Calculations on the reaction Si-O + H2S → Si-SH + H-O of one molecule with one Si-O bond in a-SiO2 (1 OH per 6 Si, Si36O75H6 supercell) (at one 1.61 Å bond picked for a low product, with the attacked Si bonded to 4 O, and the leaving O to 2 Si at an angle of 141° to the bond) with r²SCAN+rVV10 (remark: the glass is a bond-switching model) yield a change in zero-point energy on forming the prereaction complex from the gas-phase molecule and the empty glass of 0.07 eV, a zero-point energy correction to the transition-state energy relative to the free gas and the empty glass of -0.01 eV and a ZPE(products) − ZPE(free reactant molecule) − ZPE(empty glass) of 0.14 eV.

Calculations on the reaction Si-C + H2 → Si-H + H-C of one molecule with one Si-C bond in hydrogenated amorphous silicon carbonitride (SiCN:H) with 21% H (modelled as Si46N32C26H28) (at one 2.09 Å bond picked for a low transition state, with the attacked Si bonded to 2 N and 2 C, and the leaving C to 1 H and 3 Si at angles of 101°, 111° and 129° to the bond) with r²SCAN+rVV10 (remark: the glass is a bond-switching model; this glass's gap and easiest reactions may be those of defects) yield a change in zero-point energy on forming the prereaction complex from the gas-phase molecule and the empty glass of 0.18 eV and a ZPE(products) − ZPE(free reactant molecule) − ZPE(empty glass) of 0.31 eV.